DFT results

ScTiCu4Al2 [I41/amd] / MACE-MPA-0 (machine-learned potential) / lowest optical phonon at the zone centre (negative if imaginary): 68.62 cm⁻¹
TaS2 [R-3m], Ru substituting for Ta, 12.5% Ru / rVV10 / density of states within about 0.4 eV of the Fermi level: 0.380 states/eV per atom
YIr3Al2 [P6/mmm] / PET-OMat-S (machine-learned potential) / elastic constant C44: 81.56 GPa / Poisson's ratio (Hill average): 0.288 / longitudinal speed of sound in a polycrystal: 4.958 km/s / transverse speed of sound in a polycrystal: 2.707 km/s / elastic Debye temperature: 348.5 K
ordered Ba0.5Sr0.5Te [R-3m] / HSE06 / formation energy: -2.00 eV per atom
HfTi4C2N3 [I4mm] / SevenNet-l3i5 (machine-learned potential) / shear modulus (Hill average): 159.0 GPa / Young's modulus (Hill average): 398.6 GPa / elastic constant C11: 489.2 GPa / elastic constant C12: 206.7 GPa / elastic constant C13: 140.6 GPa / elastic constant C33: 479.7 GPa
ordered Mg0.5Cd0.5S [Pmc21] / HISS+SOC / calculated band gap: 3.73 eV
orthorhombic CaGe2O5, Mn(Ca) center, 1 in 4 / r2SCAN / net spin moment of the cell: 5 μB / largest spin moment on one atom: 4.471 μB
Y2CuAs2, (11-20) film, about 8 Å thick (on the ordered crystal's own axes), with Ag for the outermost Cu / PBEsol / mean distance to the nearest neighbour: 2.637 Å / height between the outermost atoms: 6.939 Å / distance from a replaced site to the nearest atom of the rest of the film: 2.561 Å
SrAg2Al5 [Immm], neutral V(Sr) center, 32-atom cell / mBEEF / density of states within about 0.4 eV of the Fermi level: 0.289 states/eV per atom
Ru2Ta2C3 [P-1] / HSE06 / volume: 11.6 Å³ per atom
V2PdCu [P4/mmm], neutral v(V) center, 32-atom cell / r2SCAN / density of states within about 0.4 eV of the Fermi level: 0.949 states/eV per atom
Hf2Ga2Al [Fdd2] / PET-OMAD-S (machine-learned potential) / lowest optical phonon at the zone centre (negative if imaginary): 53.22 cm⁻¹
Ti4Ag3 [I4/mmm], (110) surface, 6.1 Å film / r2SCAN+rVV10 / density of states within about 0.2 eV of the Fermi level: 1.431 states/eV per atom
Fe3Pt2Pd, (101) film, about 10 Å thick ({301} on the underlying tetragonal axes), with Ag for the outermost Pt / LDA / density of states within about 0.2 eV of the Fermi level: 0.869 states/eV per atom / spin polarisation near the Fermi level: -54.96 % / largest spin moment on one atom: 2.919 μB
YAlGe2O7 [C2], neutral V(Ge) center, 33-atom cell / PBEsol / net spin moment of the cell: 4 μB / largest spin moment on one atom: 1.078 μB
Pb5Se4Te [Immm] / LDA (remark: doubtful: it includes the strain energy of another functional's geometry) / formation energy: -0.48 eV per atom
La5TlSe4 [I4/m] / PBEsol / volume: 28.6 Å³ per atom
Zr3CoBi [P21/m], (001) surface, 13.9 Å film / r2SCAN / density of states within about 0.2 eV of the Fermi level: 0.864 states/eV per atom
GaMoO4F [P4/nmm], (100) surface, 13.6 Å film / r2SCAN+rVV10 / electron affinity: 4.91 eV
silver indium telluride [Pna21], (010) surface, 13.6 Å film / HSE06 / electron affinity: 3.97 eV
Nb6Mo5Rh [Immm], (001) surface, 13.5 Å film / PBEsol / surface energy: 3.04 J/m²
Fe2Rh2Pt5 [Fmmm], (001) surface, 11.5 Å film / PET-OMat-S (machine-learned potential) / surface energy: 2.15 J/m²
YPd2Sn2 [P4/nmm], (100) surface, 6.6 Å film / SG4 / work function: 3.95 eV
Na3Sr3Sb2Bi [P-62m], (10-10) surface, 14.2 Å film / r2SCAN / electron affinity: 2.12 eV
Zr3CuAl3Si2 [P-62m] / PBEsol / formation energy: -0.68 eV per atom
AgAuTe [C2/m], (001) surface, 22.2 Å film / PBEsol / work function: 4.88 eV
FePb2C6N6 [P-3], sheet, 2 layers / TASK / ionization potential: 4.41 eV
BaCdAsF [P4/nmm], (100) surface, 6.6 Å film / HSE06 / calculated band gap: 1.23 eV
ZnInNO [Pmc21], Cd substituting for In, 1 in 8 / r2SCAN+rVV10 (remark: doubtful: the moment doesn't fit the electron count, so bands are partly filled on this k-mesh) / net spin moment of the cell: 0.754 μB / largest spin moment on one atom: 0.168 μB
Ni3Cu4 [C2/m], (001) surface, 5.2 Å film / PBEsol / density of states within about 0.2 eV of the Fermi level: 1.183 states/eV per atom / spin polarisation near the Fermi level: -42.40 % / largest spin moment on one atom: 0.402 μB
Sr3HfNb2O9 [P4/mmm], neutral V(Sr) center (site 1 of 2), 30-atom cell, from the pure elements / r2SCAN+rVV10 / formation energy: 2.77 eV
SrBi2HfSO5 [P1] / r2SCAN / formation energy: -2.25 eV per atom